Computed values

crystal, symmetry, method, remark, net magnetic moment μ [μ_B/atom]
GaRhO3, R-3, DFT (r2SCAN), -, 0.00
Tl2O (thallium(I) oxide), R-3m, rev-vdW-DF2, -, 0.00
Ho2Ni2Bi3Sb, P4mm, DFT (r2SCAN), 4f moments left out, 0.00
MgZnCr2O8, C2/m, DFT (r2SCAN), -, 0.00
Ni2Rh2Pt, I4/mmm, DFT (r2SCAN), -, 0.00
ThAlGeSi, P-3m1, DFT (r2SCAN), -, 0.00
RhTe4, P21/c, DFT (r2SCAN), -, 0.00
spinel CdSc2Se4, -, r2SCAN+rVV10, -, 0.00
PrCoSi2, Cmcm, DFT (r2SCAN), 4f moments left out, 0.00
PtTe2, P-3m1, optB86b-vdW, -, 0.00
MgZn2F6, P-31m, r2SCAN+rVV10, -, 0.00
Hg5Ga2Te8, P-4m2, DFT (PBE), -, 0.00
NaZr2Cd2C, P-3m1, DFT (r2SCAN), -, 0.00
YPt3, R-3m, DFT (r2SCAN), -, 0.00
half-Heusler MgAgAs, -, DFT (PBE), -, 0.00
Ra3Y2O5Se, P4/mmm, DFT (r2SCAN), -, 0.00